When Zn vacancy in Mg3ZnO4 (space group Cm) (in the growth that favours it most) is calculated with r²SCAN with HSE06 band edges, the ΔH_f (E_F = E_VBM + E_g/2) is 3.46 eV.
We ran r²SCAN+rVV10 on C3H4KN7O (100) (space group P21, #4) (top layer a half layer of N, then N, K, a half layer of N and N) and found that its surface energy per unit area is 0.30 J/m2.